Within PBEsol, AuAlSe2 (R-3m) (in the AuAlS2 lattice) is found to have a static dielectric constant of 11. Cs2PbCl2At2 (I4/mmm) was studied in PBEsol, where its static dielectric constant equals 11. BaSr2O3 (Cmcm) was studied in r2SCAN, where its static dielectric constant equals 17. CsRbHfCl6 (F-43m) was studied in r2SCAN+D3(BJ)-ATM, where its static dielectric constant equals 6. Within PBEsol, ordered Sn0.25Ge0.75Se2 (C2) (remark: doubtful) is found to have a static dielectric constant of 12. Within r2SCAN, ordered Ga0.8Al0.2P0.6As0.4 (R3m) (+1.5% equibiaxial strain in (10-10)) is found to have a static dielectric constant of 12. Li2RbPS4 (I-42m) was studied in r2SCAN, where its static dielectric constant equals 7. Within PBEsol, Rb2CaZnF6 (Fm-3m) is found to have a static dielectric constant of 9. Within r2SCAN+D4, BeCd3Se4 (P-43m) is found to have a static dielectric constant of 10. Li2HgBr4 (I-42m) (under 0.5 GPa) was studied in PBEsol+D3(BJ), where its static dielectric constant equals 7. Na3SbS2Se2 (Fmm2) was studied in r2SCAN+D3(BJ)-ATM, where its static dielectric constant equals 12. Within r2SCAN, BaTiF6 (R-3m) (+2.4% uniaxial strain along [11-20], other dimensions held) is found to have a static dielectric constant of 12.